1. cubic Cl6 Cs1 Rb1 Tl2 (F-43m): DFT (PBEsol) (remark: doubtful: the cell and its end members may not have kept one structure) enthalpy of mixing ΔH_mix from the Fm-3m end members CsTlCl3 and RbTlCl3 0.072 meV/atom